crystal	space group	experimental value	method	remark	E<sub>form</sub> [eV/atom]
InB2Sb3	Fmm2	-	r2SCAN meta-GGA	doubtful: it includes the strain energy of another functional's geometry	0.7
Sn3Ge	P3m1	-	TPSS	-	0.0
TiSiC<sub>2</sub>	P3m1, no. 156	-	GGA-PBE	-	-0.2
HfCdSi<sub>2</sub>O<sub>7</sub>	C2, no. 5	-	SevenNet-0 (machine-learned potential)	-	-2.8
Sn<sub>3</sub>Sc<sub>5</sub>	P6<sub>3</sub>/mcm, no. 193	-	PW91	-	-0.7
Y2ScAlO6	P4/mmm	-	GGA-PBE	doubtful: it includes the strain energy of another functional's geometry	-3.1
Co<sub>6</sub>TiTa	P-6m2, no. 187	-	PW91	-	-0.2
Hg7S6Se	Imm2	-	r2SCAN meta-GGA	-	-0.2
ordered Sn<sub>0.5</sub>Ge<sub>0.5</sub>Se<sub>2</sub>	Cmmm, no. 65	-	GGA-PBE	-	0.0
Al<sub>10</sub>W<sub>3</sub>MoTi<sub>2</sub>	P4mm, no. 99	-	rSCAN	doubtful: it includes the strain energy of another functional's geometry	-0.2
NbN	Fm-3m	NbN (phase not stated): formation enthalpy -236.4 kJ/mol (298.15 K)	GGA-PBE	doubtful: it includes the strain energy of another functional's geometry	-1.0
Ba8Sb4OH2	I4/mmm	-	r2SCAN meta-GGA	-	-1.4
W<sub>3</sub>NbS<sub>3</sub>Se<sub>5</sub>	Pm, no. 6	-	PBE+D3(BJ)	-	-0.8
TaN	P6<sub>3</sub>/mmc, no. 194	TaN (phase not stated): formation enthalpy -58.2 kcal/mol (298 K)	r²SCAN+rVV10	doubtful: it includes the strain energy of another functional's geometry	-1.2
In2BAlAs4	P3m1	-	GGA-PBEsol	-	0.0
CdLa<sub>2</sub>Si	Amm2, no. 38	-	r2SCAN meta-GGA	doubtful: it includes the strain energy of another functional's geometry	-0.5